{"formula": "BiSbS2O6F2", "sg": "Pm, no. 6", "xc": "DFT-PBEsol", "CBM effective mass [m_e]": 0.72}
{"formula": "Bi2Br4ICl", "sg": "Cm, no. 8", "xc": "r²SCAN+rVV10", "CBM effective mass [m_e]": 0.68}